Simulation summary

Task: estimate the rev-vdW-DF2//r2SCAN+rVV10 result for MoO2Cl2 adsorbed on native oxide of molybdenum, modeled as amorphous MoO₃ with 4.1 OH per nm² (supercell area of 1.46 nm²) (remark: not checked against measurements; one patch of a glass that a learned potential made).
Answer: energy of molecular adsorption, with negative values meaning bound -0.75 eV

Task: estimate the optB88-vdW//r2SCAN+rVV10 result for H2 adsorbed on (0001) surface of wurtzite CoO bearing 5.7 bridging OH groups per square nanometre, representing cobalt native oxide (supercell area of 1.40 nm²) (remark: not checked against measurements; this method nearly closes the oxide's gap).
Answer: energy of molecular adsorption, with negative values meaning bound -0.08 eV

Task: estimate the r2SCAN+rVV10 result for dichlorobis(cyclopentadienyl)hafnium adsorbed on a full inhibitor layer of butanethiol (bound by BuSH → C4H9S* + ½ H2; 6.1 per nm²), less one molecule per cell, on clean copper (111) surface (supercell area of 1.48 nm²) (remark: not checked against measurements).
Answer: energy of molecular adsorption, with negative values meaning bound -0.63 eV

Task: estimate the HSE06-D3(BJ)//r2SCAN+rVV10 result for tetrakis(tert-butoxo)hafnium adsorbed on a full inhibitor layer of acetylacetone (enol) (bound by Hacac + NH2* → C5H7O2* + NH3; 3.4 per nm²), less one molecule per cell, on amorphous Si₃N₄ with surface densities of 4.3 NH₂ and 4.3 NH per nm² (supercell area of 1.16 nm²) (remark: not checked against measurements; crowded by its periodic images; one patch of a glass that a learned potential made; the slab has a lower form).
Answer: energy of molecular adsorption, with negative values meaning bound -1.32 eV

Task: estimate the rev-vdW-DF2//r2SCAN+rVV10 result for bis(ethylbenzene)molybdenum adsorbed on a full inhibitor layer of acetylacetone (enol) (bound by Hacac → C5H7O2* + ½ H2; 3.4 per nm²) on bare TiN(100) surface (supercell area of 1.78 nm²) (remark: not checked against measurements).
Answer: energy of molecular adsorption, with negative values meaning bound -0.59 eV

Q: What does r2SCAN+rVV10 give for Mo(CO)6 adsorbed on a full inhibitor layer of pyrrole (bound by pyrrole → C4H4N* + ½ H2; 4.7 per nm²), less one molecule per cell, on clean tungsten (110) surface (supercell area of 1.48 nm²) (remark: not checked against measurements)?
A: The energy of molecular adsorption, with negative values meaning bound is -0.93 eV.

Task: estimate the optB88-vdW//r2SCAN+rVV10 result for SnCl4 adsorbed on Si(110), with one H on each top Si atom (1.25 nm² cell) (remark: not checked against measurements).
Answer: energy of molecular adsorption, with negative values meaning bound -0.48 eV

Task: estimate the HSE06-D3(BJ)//r2SCAN+rVV10 result for trimethylaluminium adsorbed on a full inhibitor layer of bis(dimethylamino)dimethylsilane (bound by SiMe2(NMe2)2 + H* → SiC4H12N* + C2H7N; 1.8 per nm²), less one molecule per cell, on a-Al₂O₃ with a surface OH coverage of 7.2 per nm² (supercell area of 1.11 nm²) (remark: not checked against measurements; includes a rearrangement of the surface; one patch of a glass that a learned potential made; the slab has a lower form).
Answer: energy of molecular adsorption, with negative values meaning bound -1.85 eV

Task: estimate the optB88-vdW//r2SCAN+rVV10 result for MoCl5 adsorbed on a full inhibitor layer of 3-hexyne (bound by hexyne → C6H9* + ½ H2; 3.2 per nm²), less one molecule per cell, on bare Ru(0001) (1.57 nm² cell) (remark: not checked against measurements).
Answer: energy of molecular adsorption, with negative values meaning bound -2.20 eV

Q: What does ωB97M-V//r2SCAN+rVV10 give for tetrakis(dimethylamido)hafnium adsorbed on a full inhibitor layer of trimethoxy(phenyl)silane (bound by SiPh(OMe)3 + H* → SiC8H11O2* + CH4O; 2.1 per nm²) on amorphous SiO2 with 4.1 OH per nm² (1.45 nm² cell) (remark: not checked against measurements; one patch of a glass that a learned potential made; the slab has a lower form)?
A: The energy of molecular adsorption, with negative values meaning bound is -0.94 eV.

Task: estimate the HSE06-D3(BJ)//r2SCAN+rVV10 result for HfCl4 adsorbed on a full inhibitor layer of bis(dimethylamino)dimethylsilane (bound by SiMe2(NMe2)2 + H* → SiC4H12N* + C2H7N; 2.3 per nm²) on hydroxylated monoclinic ZrO2(-111), with 4.5 bridging OH per nm² (1.33 nm² cell) (remark: not checked against measurements; the reference layer relaxed to a lower form).
Answer: energy of molecular adsorption, with negative values meaning bound -0.48 eV

Task: estimate the r2SCAN+rVV10 result for (diisopropylamino)silane adsorbed on a full inhibitor layer of butanethiol (bound by BuSH → C4H9S* + ½ H2; 5.9 per nm²) on clean molybdenum (110) surface (supercell area of 1.54 nm²) (remark: not checked against measurements).
Answer: energy of molecular adsorption, with negative values meaning bound -0.42 eV

Task: estimate the optB88-vdW//r2SCAN+rVV10 result for H2 adsorbed on a-HfO₂ (6.7 OH/nm²) after the reaction O-H* + Ru(EtCp)2 → O-Ru(EtCp)* + EtCpH (supercell area of 1.19 nm²) (remark: not checked against measurements; one patch of a glass that a learned potential made; the adsorbed molecule has a nearly broken bond; the reference surface relaxed to a lower form).
Answer: energy of molecular adsorption, with negative values meaning bound -0.16 eV

Task: estimate the rev-vdW-DF2//r2SCAN+rVV10 result for HfCl4 adsorbed on a full inhibitor layer of acetylacetone (enol) (bound by Hacac + OH* → C5H7O2* + H2O; 2.0 per nm²), less one molecule per cell, on a-TiO₂ with a surface OH coverage of 4.1 per nm² (supercell area of 1.46 nm²) (remark: not checked against measurements; a better pose may have been missed; one patch of a glass that a learned potential made).
Answer: energy of molecular adsorption, with negative values meaning bound -1.35 eV

Task: estimate the rev-vdW-DF2//r2SCAN+rVV10 result for (1,3-cyclohexadiene)(p-cymene)ruthenium adsorbed on model native oxide of Cu: Cu₂O(100), bridging OH coverage 5.6 per nm² (supercell area of 1.43 nm²) (remark: not checked against measurements; crowded by its periodic images).
Answer: energy of molecular adsorption, with negative values meaning bound -1.01 eV

Q: What does rev-vdW-DF2//r2SCAN+rVV10 give for tetrakis(dimethylamido)hafnium adsorbed on a full inhibitor layer of ethanol (bound by EtOH → C2H5O* + ½ H2; 4.2 per nm²) on clean platinum (111) surface (supercell area of 1.67 nm²) (remark: not checked against measurements; the reference layer relaxed to a lower form)?
A: The energy of molecular adsorption, with negative values meaning bound is -0.30 eV.

Q: What does r2SCAN+rVV10 give for tetrakis(dimethylamido)hafnium adsorbed on a full inhibitor layer of (dimethylamino)trimethylsilane (bound by SiMe3(NMe2) + H* → SiC3H9* + C2H7N; 3.9 per nm²), less one molecule per cell, on a-Ta₂O₅ with a surface OH coverage of 4.7 per nm² (supercell area of 1.27 nm²) (remark: not checked against measurements; one patch of a glass that a learned potential made; the slab has a lower form)?
A: The energy of molecular adsorption, with negative values meaning bound is -0.60 eV.